Computed values

formula  symmetry  system  method  remark  result
Bi₂O₂₁S₆  P-1  O-site vacancy, site 2i at 0.23 0.7 0.03, in the growth that favours it most  r2SCAN with HSE06 band edges  further charges may be stable  formation energy with Fermi level at valence band top (charge +2) -2.58 eV
B₄CaS₇  Pmn2₁  interstitial B  DD-RSH-CAM  further charges may be stable  transition level above valence band (+3/+2) 0.94 eV; transition level below conduction band (+3/+2) 3.25 eV; transition level above valence band (+2/+1) 2.03 eV; transition level below conduction band (+2/+1) 2.15 eV; transition level above valence band (+1/-1) 2.38 eV; transition level below conduction band (+1/-1) 1.80 eV
Se₃SrTe  Pnma  Se-site vacancy, site 4c at 0.47 0.25 0.12  DD-RSH-CAM  further charges may be stable  transition level above valence band (+2/0) 0.13 eV; transition level below conduction band (+2/0) 0.15 eV
yttrium manganese iridium germanide (YMnIrGe₂)  I-4m2  193Ir Mössbauer effect  r2SCAN  -  quadrupole splitting (Ir) 0.69 mm/s; field gradient Vzz (Ir) 4.48 ×10²¹ V/m²; field gradient's asymmetry (Ir) 0.12
lithium platinum oxide (Li₃Pt₃O₈)  R-3m  -  r2SCAN  -  volume 10.9 Å³/atom
copper nickel selenide (Cu₃Ni₃Se₈)  R-3m  -  r2SCAN  -  spin wave stiffness 1320 meV Å²; exchange stiffness 3.6 pJ/m
Ca-Au-In compound CaAu₂In₃  Pmc2₁  -  r2SCAN  -  universal anisotropy index 0.68
Sr-Ag-Au compound SrAgAu  P-6m2  -  r2SCAN  -  field gradient Vzz (Au) 23.1 ×10²¹ V/m²; field gradient's asymmetry (Au) 0.00; quadrupole coupling size (Au) 306 MHz; highest NQR line (Au) 153 MHz
Sc4CoNi2Pd  R-3m  -  r2SCAN + SOC  -  magnetic anisotropy constant -0.020 MJ/m³; magnetic anisotropy energy -0.016 meV per magnetic atom
barium cobalt nitride (Ba₂Co₃N₂)  Cmce  -  r2SCAN  With all its spins parallel, the crystal lies 87 meV per spin above this order in r2SCAN, which is far more than in the model. So its spins don't follow the model, and none of these values can be relied on  Curie Weiss temperature -113 K
BaSr2Zn2  C2/c  -  r2SCAN  -  resistivity times mean free path along worst axis 58.7 ×10⁻¹⁶ Ω m²; spin polarisation of current -19 %
thallium iron vanadium sulfide (TlFeVS₃)  P2₁/m  -  HSE06  -  theoretical band gap 1.26 eV
lanthanum gold oxide (La₃AuO)  Cmcm  -  r2SCAN+rVV10  -  plasma frequency 1.89 eV; rms Fermi velocity 2.46 ×10⁵ m/s; resistivity times mean free path 37.1 ×10⁻¹⁶ Ω m²; lowest plasma frequency 1.59 eV; highest plasma frequency 2.28 eV; resistivity times mean free path along best axis 25.4 ×10⁻¹⁶ Ω m²
V-Co-Zn compound VCo₃Zn₂  Cmmm  -  r2SCAN + SOC  -  magnetic anisotropy constant 0.030 MJ/m³; magnetic anisotropy energy 0.0043 meV per magnetic atom
Ti-Pt-Au compound Ti₅Pt₄Au  P4/mmm  197Au Mössbauer effect  r2SCAN  -  quadrupole splitting (Au) -1.89 mm/s; field gradient Vzz (Au) -17.8 ×10²¹ V/m²; field gradient's asymmetry (Au) 0.00
ordered In₀.₂Al₀.₈Sb  Imm2  -  r2SCAN+rVV10  -  rms displacement along one axis at 298 K (In) 0.117 Å; rms displacement along one axis at 298 K (Al) 0.108 Å; rms displacement along one axis at 298 K (Sb) 0.103 Å
Sc-Mg-Ir-Al compound Sc₂MgIr₄Al  P4/mmm  -  r2SCAN  -  field gradient Vzz (Ir) -2.94 ×10²¹ V/m²; field gradient's asymmetry (Ir) 0.76
Cs₂GeSe₄  C2/m  -  r2SCAN+rVV10 and r2SCAN  -  hole polaron mass 2.1 m_e
Ag3IrO4  P4122  193Ir Mössbauer spectrum  r2SCAN  -  quadrupole splitting (Ir) 1.81 mm/s; field gradient Vzz (Ir) 10.6 ×10²¹ V/m²; field gradient's asymmetry (Ir) 0.82
Ti4Co9  R-3m  -  r2SCAN + SOC  -  magnetic anisotropy constant -1.54 MJ/m³; magnetic anisotropy energy -0.17 meV per magnetic atom
YAuSnSe3  Pnma  -  r2SCAN+rVV10  -  field gradient Vzz (Au) -41.9 ×10²¹ V/m²; field gradient's asymmetry (Au) 0.05; quadrupole coupling size (Au) 555 MHz; highest NQR line (Au) 278 MHz
Fe-Rh-Zn compound Fe₅Rh₆Zn  Immm  -  r2SCAN + SOC  -  magnetic anisotropy constant 0.19 MJ/m³; magnetic anisotropy energy 0.038 meV per magnetic atom; magnetic anisotropy field 0.29 T; bound on the energy product 309 kJ/m³
Ni15Zn4Ge  P4/mmm  -  r2SCAN + SOC  -  magnetic anisotropy constant 0.098 MJ/m³; magnetic anisotropy energy 0.0090 meV per magnetic atom; magnetic anisotropy field 0.73 T; magnetic hardness parameter 1.04; bound on the energy product 23 kJ/m³
Y(SeO3)F  P21/m  O on F's site  HSE06  -  transition level above valence band (+1/0) 0.60 eV; transition level below conduction band (+1/0) 4.90 eV; transition level above valence band (0/-1) 1.67 eV; transition level below conduction band (0/-1) 3.83 eV